First-principles data

compound & symmetry & case & method & result \\
\hline
Hg2Zn3SSe4 & R3m & - & r2SCAN & lowest optical phonon frequency at Γ (imaginary shown as negative) 19.81 1/cm; mean κ_lat (T = 300 K) 1.721 W m-1 K-1; κL perpendicular to c at 300 K 2.201 W m-1 K-1; mean κ_lat of the monoisotopic crystal at T = 300 K 1.755 W m-1 K-1 \\
Au1 La1 S2 & P21/m, monoclinic & - & PET-OMat-S (machine-learned potential) & lowest optical phonon frequency at Γ (imaginary shown as negative) 20.88 1/cm \\
wurtzite MgTe & P63mc, hexagonal & (0001) in-plane biaxial strain of +1.5% & HSE12s & lowest optical phonon frequency at Γ (imaginary shown as negative) 43.41 1/cm \\
Ba1 Cu2 Ga2 Sr1 & P-3m1, trigonal & - & MACE-MPA-0 (machine-learned potential) & lowest optical phonon frequency at Γ (imaginary shown as negative) 60.88 1/cm \\